Within PBEsol, orthorhombic Mg₂Pd₂Sn (Immm, no. 71) is found to have a density of states within about 0.2 eV of the Fermi level of 0.391 states/eV per atom.

tetragonal SrGa₃Al (I4mm, no. 107) was studied in HSE06, where its density of states within about 0.2 eV of the Fermi level equals 0.175 states/eV per atom.

Within HSE06+D3, rhombohedral F (R3̄m, no. 166) (P = 1.5 GPa) is found to have a calculated band gap of 5.82 eV.

Within TPSS, BaTa2Se6 (P-31m) (remark: doubtful) is found to have a hole mass (harmonic mean over directions) of 0.340 m_e.

rhombohedral Cd₃HgSb₄As₄ (R3m, no. 160) (+3% equibiaxial strain in (0001)) was studied in HSE06, where its volume equals 26.7 Å³/atom.

ZrRuCu2 (P4/mmm) was studied in r2SCAN, where its resistivity from phonons at 300 K (in the basal plane) equals 12.63 μΩ cm, its resistivity from phonons at 300 K (along c) equals 18.18 μΩ cm, its electron-phonon coupling constant λ equals 0.104 and its electrons' mean free path at 300 K equals 25.98 nm.

Within HSE06+D3(BJ), monoclinic Ga₄Sn₃GeSe₄ (Cm, no. 8) is found to have a density of states within about 0.4 eV of the Fermi level of 0.111 states/eV per atom.

Within r²SCAN+D3(BJ)-ATM, hexagonal CsLuSe₂ (P6₃/mmc, no. 194) (fixed CsLuS₂ cell) is found to have a lowest optical phonon at the zone centre (negative if imaginary) of 39.77 cm⁻¹, a mean electronic relative permittivity of 5.641, a long-wavelength refractive index (mean over directions) of 2.375 and a birefringence (extraordinary less ordinary index) of -0.143.

monoclinic IrBiP (P2₁/c, no. 14) was studied in HSE06, where its formation energy equals -0.52 eV/atom.

hexagonal Lu₄C₂SbAs (P6̄m2, no. 187) was studied in HSE06, where its density of states within about 0.2 eV of the Fermi level equals 0.215 states/eV per atom.

Within PBEsol, tetragonal Mg₆AlGa (P4/mmm, no. 123) is found to have a calculated band gap of 0.00 eV.

trigonal NiWTe (P3m1, no. 156) was studied in optB88-vdW, where its lowest optical phonon at the zone centre (negative if imaginary) equals 93.15 cm⁻¹.

Within optB88-vdW, orthorhombic BaMgAg₂Zn (Imm2, no. 44) is found to have a formation energy of -0.27 eV/atom.

monoclinic GaAlSb₂ (P2/m, no. 10) was studied in PET-OMAD-S (machine-learned potential), where its shear modulus (Hill average) equals 25.58 GPa, its Young's modulus (Hill average) equals 64.85 GPa, its Poisson's ratio (Hill average) equals 0.267, its Vickers hardness (empirical estimate) equals 3.863 GPa, its longitudinal speed of sound in a polycrystal equals 4.088 km/s and its transverse speed of sound in a polycrystal equals 2.304 km/s. Experimentally, Al0.5Ga0.5Sb (alloy, F-43m) has a Knoop hardness of 335 kgf/mm² (polycrystal).

tetragonal SrCa₃S₄ (P4/mmm, no. 123) (+1.5% uniaxial strain parallel to [110]) was studied in r2SCAN, where its static dielectric constant equals 11.8.

Within PBEsol, Ca2SnS3 (P-3m1) is found to have a hole mass (harmonic mean over directions) of 0.406 m_e, a shear modulus (Hill average) of 36.69 GPa, a Young's modulus (Hill average) of 91.75 GPa, an elastic constant C11 of 104.2 GPa and an elastic constant C12 of 31.73 GPa.

Within PBEsol, monoclinic Na₂LaScSeS₃ (Pm, no. 6) ((010)-plane biaxial strain: +2%, cell clamped out of plane) is found to have an energy relative to the unstrained cell of 5.795 meV/atom and a mean in-plane stress, positive in tension of 1.928 GPa.

monoclinic AgPbBi (C2/m, no. 12) was studied in PBEsol, where its bulk modulus equals 60 GPa.

Within PBEsol, AgGaTe2 (I-42d) is found to have a formation energy of -0.23 eV/atom. In the lab, it shows a formation enthalpy of -119.6 kJ/mol (298 K, EMF).

Within PET-MAD-S 1.6 (machine-learned potential), hexagonal Al₅Zn (P6̄m2, no. 187) (remark: without LO-TO splitting) is found to have a highest zone-center phonon frequency of 319 cm-1.

hexagonal Y₃PdNiCuAl₃ (P6̄, no. 174) was studied in PBEsol, where its phonon-limited resistivity at 300 K equals 40.0 μΩ cm.

cuprite Cu₂O (shear strain of +4.5% between the [110] and [001] directions) was studied in DD-r²SCANH, where its calculated smallest direct gap equals 1.751 eV. Measurements on unstrained Cu2O (Pn-3m) find a band gap of 2.0 eV (bulk).

Within HSE06, In3AlSbAs3 (R3m) is found to have a volume of 28.7 Å³/atom.

B20 MnGe was studied in PET-OMat-S (machine-learned potential), where its lowest optical phonon at the zone centre (negative if imaginary) equals 130.5 cm⁻¹.